Mg9Sc2Y (space group R-3m)
functional: r2SCAN
number of electrons in occupied 4d states per Y atom: 2.5
band center ε_4d − EF of occupied Y states: -1.18 eV
number of electrons in occupied 3d states per Sc atom: 2.0
band center ε_3d − EF of occupied Sc states: -0.80 eV

WIn2BiO8 (space group Cmmm)
functional: r2SCAN
number of electrons in occupied 5p states per In atom: 0.7
band center ε_5p − EF of occupied In states: -4.34 eV
number of electrons in occupied 5d states per W atom: 3.0
band center ε_5d − EF of occupied W states: -5.20 eV
number of electrons in occupied 2p states per O atom: 4.9
band center ε_2p − EF of occupied O states: -3.37 eV

Al4Ga5Ag2 (space group C2/m)
functional: r2SCAN
number of electrons in occupied 4d states per Ag atom: 9.7
band center ε_4d − EF of occupied Ag states: -5.56 eV
number of electrons in occupied 4s states per Ga atom: 1.2
band center ε_4s − EF of occupied Ga states: -5.50 eV
number of electrons in occupied 4p states per Ga atom: 1.9
band center ε_4p − EF of occupied Ga states: -4.18 eV

YBi3Mo2O12 (space group C2/c)
functional: r2SCAN
number of electrons in occupied 4d states per Y atom: 1.1
barycentre of the filled part of the Y 4d band referenced to the valence band edge Ev: -2.59 eV
number of electrons in occupied 6s states per Bi atom: 1.8
barycentre of the filled part of the Bi 6s band referenced to the valence band edge Ev: -7.63 eV
number of electrons in occupied 6p states per Bi atom: 1.2
barycentre of the filled part of the Bi 6p band referenced to the valence band edge Ev: -3.48 eV

Mo2EuLiO8 (space group P2/c)
functional: r2SCAN
number of electrons in occupied 5d states per Eu atom: 1.1
barycentre of the filled part of the Eu 5d band referenced to the valence band edge Ev: -3.16 eV
number of electrons in occupied 4f states per Eu atom: 6.2
barycentre of the filled part of the Eu 4f band referenced to the valence band edge Ev: -0.90 eV
number of electrons in occupied 4d states per Mo atom: 3.3
barycentre of the filled part of the Mo 4d band referenced to the valence band edge Ev: -4.20 eV

Ga2RhNi (space group P4/mmm)
functional: r2SCAN
number of electrons in occupied 4p states per Ga atom: 2.2
band center ε_4p − EF of occupied Ga states: -4.89 eV

InAuTi6 (space group Pm-3)
functional: r2SCAN
number of electrons in occupied 5p states per In atom: 2.8
band center ε_5p − EF of occupied In states: -2.46 eV

Ca2MgIn (space group Cmcm)
functional: r2SCAN
number of electrons in occupied 5s states per In atom: 1.7
band center ε_5s − EF of occupied In states: -5.46 eV
number of electrons in occupied 5p states per In atom: 3.7
band center ε_5p − EF of occupied In states: -1.57 eV

Ga2Ta (space group Cmcm)
functional: r2SCAN
number of electrons in occupied 5d states per Ta atom: 4.2
band center ε_5d − EF of occupied Ta states: -2.36 eV
number of electrons in occupied 4s states per Ga atom: 1.0
band center ε_4s − EF of occupied Ga states: -6.75 eV
number of electrons in occupied 4p states per Ga atom: 2.1
band center ε_4p − EF of occupied Ga states: -3.77 eV

GdN3O9 (space group P21/c)
functional: r2SCAN+rVV10
number of electrons in occupied 5d states per Gd atom: 1.2
barycentre of the filled part of the Gd 5d band referenced to the valence band edge Ev: -4.18 eV
number of electrons in occupied 4f states per Gd atom: 7.1
barycentre of the filled part of the Gd 4f band referenced to the valence band edge Ev: -2.65 eV
number of electrons in occupied 2p states per N atom: 1.8
barycentre of the filled part of the N 2p band referenced to the valence band edge Ev: -7.56 eV

Ag6ScLa5 (space group Immm)
functional: r2SCAN
number of electrons in occupied 4d states per Ag atom: 9.7
band center ε_4d − EF of occupied Ag states: -5.11 eV

NpGdBa2O6 (space group Fm-3m)
functional: r2SCAN+U
number of electrons in occupied 6d states per Np atom: 1.6
barycentre of the filled part of the Np 6d band referenced to the valence band edge Ev: -4.30 eV
number of electrons in occupied 5f states per Np atom: 3.6
barycentre of the filled part of the Np 5f band referenced to the valence band edge Ev: -1.93 eV
number of electrons in occupied 2p states per O atom: 4.9
barycentre of the filled part of the O 2p band referenced to the valence band edge Ev: -3.26 eV